Calculated properties

EV93 run on cubic La2O7Sn2 [Fd-3m, cubic], Ti-for-La substitution, 1 in 8 finished: net spin moment of the cell = 0.997 μB, largest spin moment on one atom = 0.871 μB
r2SCAN meta-GGA run on AlAs, Pb-for-Al substitution, 1 in 27 (remark: doubtful) finished: net spin moment of the cell = 0.250 μB, largest spin moment on one atom = 0.026 μB
r2SCAN meta-GGA run on tetragonal Ba3Cl2In2O5 [I4/mmm, tetragonal], neutral vacant Cl site, 24-atom cell (remark: doubtful) finished: net spin moment of the cell = 0.375 μB, largest spin moment on one atom = 0.015 μB
r2SCAN meta-GGA run on tetragonal Bi2CaO6 [P42/mnm, tetragonal], neutral vacant O site (site 1 of 2), 36-atom cell finished: net spin moment of the cell = 0.000 μB, largest spin moment on one atom = 0.000 μB
r2SCAN+D3(BJ)-ATM run on β-Ga2O3, Ca-for-Ga substitution (4-fold site), 1 in 12 finished: net spin moment of the cell = 1 μB, largest spin moment on one atom = 0.196 μB
r2SCAN+rVV10 run on monoclinic AsCaCoFO4 [C2/c, monoclinic], neutral Ca-on-Co antisite defect, 32-atom cell finished: net spin moment of the cell = 9 μB, largest spin moment on one atom = 2.630 μB
DFT (PBEsol) run on Nb4VC2N3 [P3m1], Co substituting for V, 1 in 4 (remark: doubtful) finished: net spin moment of the cell = 0.734 μB
HSE06 hybrid DFT run on kesterite Cu2GeTe4Zn, Hf-for-Zn substitution, 1 in 4 (remark: doubtful) finished: net spin moment of the cell = 0.250 μB, largest spin moment on one atom = 0.084 μB
r2SCAN meta-GGA run on tetragonal BiMg7Te8 [P-4m2, tetragonal], far pair finished: net spin moment of the cell = 2 μB, largest spin moment on one atom = 0.412 μB
DFT (PBEsol) run on tetragonal O3SrTi [I4/mcm, tetragonal], neutral H interstitial defect, 40-atom cell (remark: doubtful) finished: net spin moment of the cell = 0.354 μB, largest spin moment on one atom = 0.046 μB
DFT (PBEsol) run on Sr4HfO6 [R-3c], neutral Sr vacancy (6-fold site), 44-atom cell finished: net spin moment of the cell = 2 μB, largest spin moment on one atom = 0.186 μB
r2SCAN+rVV10 run on L21 AlCo2Fe, Sn-for-Al substitution, 1 in 8 finished: net spin moment of the cell = 41.05 μB, largest spin moment on one atom = 2.991 μB
r2SCAN+rVV10 run on orthorhombic AgCs2CuO4 [Amm2, orthorhombic], neutral vacant Cu site, 32-atom cell finished: net spin moment of the cell = 3 μB, largest spin moment on one atom = 0.734 μB
DFT (PBEsol) run on beta-cristobalite O2Si [I-42d, tetragonal], neutral vacant Si site, 24-atom cell finished: net spin moment of the cell = 4 μB, largest spin moment on one atom = 0.528 μB
HSE06 hybrid DFT run on rhombohedral Cd2S7Zn5 [R3m, rhombohedral], N-for-S substitution (site 5 of 7), 1 in 21 (remark: doubtful) finished: net spin moment of the cell = 0.000 μB, largest spin moment on one atom = 0.089 μB
PBEsol+D3 run on GaAlP2 [P3m1], neutral P vacancy (next to 3 Al and 1 Ga), 36-atom cell finished: net spin moment of the cell = 0.926 μB, largest spin moment on one atom = 0.119 μB
r2SCAN meta-GGA run on hexagonal Ba2Cl6Sr [P-62m, hexagonal], S-for-Cl substitution (12-fold site), 2.78% S finished: net spin moment of the cell = 1 μB, largest spin moment on one atom = 0.773 μB
r2SCAN+D4 run on triclinic CuO4Se [P-1, triclinic], F-for-O substitution (site 2 of 4), 1 in 24 finished: net spin moment of the cell = 5 μB, largest spin moment on one atom = 0.699 μB
r2SCAN meta-GGA run on tetragonal Be2CuGaTe4 [I-42m, tetragonal], Pd-for-Cu substitution, 1 in 4 (remark: doubtful) finished: net spin moment of the cell = 0.334 μB, largest spin moment on one atom = 0.131 μB
r2SCAN meta-GGA run on rhombohedral GePt2SiTi2 [R3m, rhombohedral], neutral vacant Ge site (site 2 of 2), 48-atom cell (remark: doubtful) finished: net spin moment of the cell = 0.222 μB, largest spin moment on one atom = 0.083 μB
HSE06 hybrid DFT run on tetragonal Bi2KMg2Na [P4mm, tetragonal], Ge-for-Bi substitution (site 1 of 2), 1 in 8 (remark: doubtful) finished: net spin moment of the cell = 1 μB
DFT (PBEsol) run on rhombohedral BiBr6CsLi2 [R-3, rhombohedral], Ge-for-Bi substitution, 1 in 4 finished: net spin moment of the cell = 1 μB, largest spin moment on one atom = 0.234 μB
DFT-LDA run on orthorhombic ClO2SbSr [Cmcm, orthorhombic], neutral Sb-on-Sr antisite defect, 30-atom cell finished: net spin moment of the cell = 0.999 μB, largest spin moment on one atom = 0.132 μB
BEEF-vdW run on trirutile O6Ta2V, Mo-for-vanadium substitution, 1 in 4 (remark: not the ground state; doubtful: the moment doesn't fit the electron count, so bands are partly filled on this k-mesh) finished: net spin moment of the cell = 9.398 μB, largest spin moment on one atom = 2.374 μB